TS of H₃O⁺-assisted aqueous acid hydrolysis of the Sn–O bond in the Sn(OH)F₂–OSn(OH)₃ cluster model of SnO₂, 3 further explicit waters, etchant at 1 mol/L, hydrolysis; at this point: Sn-O breaks / ωB97M-V/SMD//B3LYP-D4 / Wiberg bond index of the Sn–O bond to the leaving group: 0.04 / central Sn atomic charge (IAO): 2.08 e / leaving O atom charge (IAO): -0.88 e